r²SCAN on HSE06 geometries predicts that a Fe-for-Ga substitution complexed with a Li-for-Ga substitution in wurtzite GaN (charge 0, spin 5/2, about C1 symmetry, nucleus: Ga with 4 N at 1.93 to 1.95 Å, 5.54 Å from the atom with the most spin) (remark: the ground state is unsure; may be spin-contaminated) has a ⁶⁹Ga quadrupole coupling constant of 12.5 MHz and a N↑ − N↓ in the atom's Voronoi cell of -0.007 electrons.
r²SCAN on HSE06 geometries gives a vanadium-for-Ga substitution in β-Ga2O3 in C2/m (charge 0, spin 1, on the Ga site with 6 O at a mean 2.00 Å, about Cs symmetry, nucleus: Ga with 6 O at 1.94 to 2.08 Å, 3.11 Å from the atom with the most spin, mean of 2 alike) a ⁶⁹Ga quadrupole coupling constant of 10.6 MHz and a N↑ − N↓ in the atom's Voronoi cell of 0.003 electrons.